{"formula": "Na₂Y₂PaS₆", "sg": "C2/m", "xc": "r2SCAN+rVV10", "mean Bader atomic volume of sodium [Å³]": 9.4, "mean Bader atomic volume of yttrium [Å³]": 14.4, "mean Bader atomic volume of protactinium [Å³]": 19.9, "mean Bader atomic volume of sulfur [Å³]": 33.7}